DFT results

We ran r2SCAN on an In atom (bonded to 5 O at 2.08 to 2.16 Å) in a-InGaZnO (In:Ga:Zn = 3:1:1) (defect-free, quenched sample 8) (remark: such values missed their lab check, which had only other elements; a learned potential made the glass) and found that its ¹¹⁵In quadrupolar coupling constant C_Q is 208 MHz and its quadrupolar asymmetry is 0.50. We ran HSE06 on r²SCAN geometries on an In atom (bonded to 5 O; 2.71 Å from the defect) at interstitial H (charge -1; as a hydroxyl; nearest metals Ga at 2.5 Å, In at 2.5 Å, In at 2.7 Å, In at 2.7 Å and In at 2.8 Å) in amorphous InGaO_x (In/Ga = 1/1) (remark: such values missed their lab check, which had only other elements; a learned potential made the glass; it may ionize in a larger cell; metals trap two of the electrons, and in HSE06 such forms are almost never as stable as charge +1; includes a lasting rearrangement of the glass) and found that its ¹¹⁵In quadrupolar coupling constant C_Q is 187 MHz. When an In atom (bonded to 6 O; 3.51 Å from the defect) at interstitial H (charge -1; as a hydroxyl; nearest metals In at 2.5 Å, In at 2.5 Å, In at 2.6 Å, In at 2.8 Å and In at 3.2 Å) in amorphous InGaO_x (In/Ga = 3/1) is calculated with r2SCAN (remark: such values missed their lab check, which had only other elements; a learned potential made the glass; metals trap two of the electrons, and in HSE06 such forms are almost never as stable as charge +1; includes a lasting rearrangement of the glass; the sign means little, as η is near 1), the ¹¹⁵In quadrupolar coupling constant C_Q is 152 MHz and the quadrupolar asymmetry is 0.99. We ran r2SCAN on an In atom (bonded to 5 O; to 4 O without the defect; 2.66 Å from the defect) at interstitial H (charge -1; as a hydroxyl; nearest metals Zn at 2.5 Å, In at 2.7 Å, In at 2.8 Å, In at 3.0 Å and Zn at 3.1 Å) in a-InGaZnO (In:Ga:Zn = 2:1:2) (remark: such values missed their lab check, which had only other elements; a learned potential made the glass; metals trap two of the electrons, and in HSE06 such forms are almost never as stable as charge +1; includes a lasting rearrangement of the glass) and found that its ¹¹⁵In quadrupolar coupling constant C_Q is 209 MHz and its quadrupolar asymmetry is 0.52. When an In atom (bonded to 5 O and 1 H; to 6 O without the defect; 1.96 Å from the defect) at an O vacancy holding one H (charge -1; as H on metal; the missing O was bonded to 2 In and 2 Zn; nearest metals Zn at 1.9 Å, In at 2.1 Å, In at 2.3 Å, Zn at 2.7 Å and Zn at 3.2 Å) in amorphous InZnO_x (In/Zn = 1/2) is calculated with HSE06 on r²SCAN geometries (remark: such values missed their lab check, which had only other elements; a learned potential made the glass; it may ionize in a larger cell; metals trap two of the electrons, and in HSE06 such forms are almost never as stable as charge +1), the ¹¹⁵In quadrupolar coupling constant C_Q is -113 MHz. We ran HSE06 on r²SCAN geometries on an In atom (bonded to 5 O; 2.78 Å from the defect) at interstitial H (charge -1; as H on metal; nearest metals Ga at 1.6 Å, In at 2.3 Å, Zn at 2.7 Å, In at 2.8 Å and In at 3.3 Å) in a-InGaZnO (In:Ga:Zn = 3:2:1) (remark: such values missed their lab check, which had only other elements; a learned potential made the glass; usually not the lowest form at this charge) and found that its ¹¹⁵In quadrupolar coupling constant C_Q is 197 MHz. We ran HSE06 on r²SCAN geometries on an In atom (bonded to 5 O; 2.91 Å from the defect) at interstitial H (charge -1; as H on metal; nearest metals Ga at 1.7 Å, In at 1.9 Å, In at 2.9 Å, In at 3.2 Å and Ga at 3.6 Å) in amorphous InGaO_x (In/Ga = 2/1) (remark: such values missed their lab check, which had only other elements; a learned potential made the glass; usually not the lowest form at this charge) and found that its ¹¹⁵In quadrupolar coupling constant C_Q is 162 MHz. When an In atom (bonded to 5 O at 2.08 to 2.24 Å) in amorphous InGaO_x (In/Ga = 1/2) (defect-free, quenched sample 5) is calculated with HSE06 on r²SCAN geometries (remark: such values missed their lab check, which had only other elements; a learned potential made the glass), the ¹¹⁵In quadrupolar coupling constant C_Q is -149 MHz.